Q: What does optB86b-vdW on r²SCAN geometries give for Y impurity in hexagonal TaN (tantalum mononitride) [P-62m] (rich limits set by the pure elements or spontaneous vacancies, ignoring other compounds) (remark: the same calculation in r2SCAN missed its lab check; may not be converged with the cell's size; this route is in doubt)?
A: The activation energy for Ta-vacancy-mediated diffusion at equilibrium under Ta-rich conditions, referenced to the most stable site is 6.68 eV and the equilibrium activation energy Q for diffusion via Ta vacancies in the N-rich limit, measured from its lowest-energy site is 3.99 eV.